Calculated properties

[HSE06] TaNb2O6 (P42/mnm), (001) surface, 13.1 Å film: computed band gap = 0.00 eV
[HSE06] GeScGaTe4 (No. 82): computed band gap = 0.77 eV
[N12] 6H-BaFeO3 (No. 194), Na substitutional on Ba (site 2 of 2), on 1 of 6 sublattice sites (remark: doubtful: it includes the strain energy of another functional's geometry): ΔE_sub = 4.19 eV
[PBEsol] K4GaBr5 (No. 79), neutral Br-site vacancy (5-fold site), cell size N_atoms = 30: computed largest energy gap near the Fermi level = 2.401 eV, computed ε(lowest unoccupied) − ε(highest occupied) = 0.601 eV
[PBEsol] CdSe (Fm-3m), Cu substituting for Cd, 1 in 16: ΔE_sub = 1.23 eV
[SOGGA] Ce2Cu2O2TeS (No. 74): magnetization M = 0.25 μ_B/atom
[r²SCAN] NiAuIn2, (11-20) surface slab, about 8 Å thick, with tin in place of the outermost indium: DOS within ~0.2 eV of E_F = 0.517 states/eV per atom
[HSE06] Ru3ZnSi2 (No. 123), (110) facet, slab thickness = 8.2 Å: DOS within ~0.2 eV of E_F = 0.335 states/eV per atom
[rev-vdW-DF2] Al4Si4TeSe3 (No. 6): ΔE_f = -0.44 eV atom⁻¹
[HSE06] Hf3Ti2VN6 (No. 156): DOS within ~0.4 eV of E_F = 0.353 states/eV per atom
[rVV10] HfZrSe2Te2 (Pm), sheet, 4 layers: energy of cleavage = 0.42 J m-2
[r²SCAN] TiNbZnSn (No. 47): DOS within ~0.4 eV of E_F = 0.480 states/eV per atom
[r²SCAN] ordered In0.8Ga0.2N (No. 44), neutral H at an interstitial site, 30-atom cell, chemical potentials of the pure elements: formation energy = 0.69 eV
[HISS] Zr3Ir2PdAl3 (No. 189): computed band gap = 0.00 eV
[r²SCAN+SOC] Ti2Se (No. 12), (110) facet, slab thickness = 9.8 Å (remark: doubtful: it includes the strain energy of another functional's geometry): specific surface energy = 1.43 J m-2
[r²SCAN+D3(BJ)] AsS (No. 19), Cl substitutional on S (site 1 of 2), on 1 of 16 sublattice sites: ⟨d⟩ from the doped site to its 2 NNs = 2.777 angstrom, change in cell volume per atom = 0.672 %
[PBEsol] YSc2Pd4In (No. 166), Hf substitutional on Y, on 1 of 4 sublattice sites: DOS within ~0.4 eV of E_F = 0.581 states/eV per atom
[MACE-MPA-0 (machine-learned potential)] Fe3As (No. 221), (111) facet, slab thickness = 4.1 Å: specific surface energy = 1.22 J m-2
[HISS] MgCdS2, (010) film, about 13 Å thick, with Zn for the outermost Mg: IP = 6.08 eV
[SG4] Sb2STe2 (No. 10), 2D sheet, 3L: IP = 4.87 eV
[optPBE-vdW] Ti3Ta4SiC4 (No. 156), neutral Ta-on-Ti antisite (site 3 of 3), 48-atom cell, chemical potentials of the pure elements (remark: doubtful: it includes the strain energy of another functional's geometry): formation energy = 0.72 eV
[LDA] MoCoNi2 (I4/mmm), (100) surface, 7.0 Å film: DOS within ~0.2 eV of E_F = 1.261 states/eV per atom
[r²SCAN+SOC] Mg6Pd2Cu (No. 164), (11-20) facet, slab thickness = 6.9 Å (remark: doubtful: it includes the strain energy of another functional's geometry): specific surface energy = 0.94 J m-2
[SOGGA] Mn2Rh4AlSi (No. 123): magnetization M = 1.12 μ_B/atom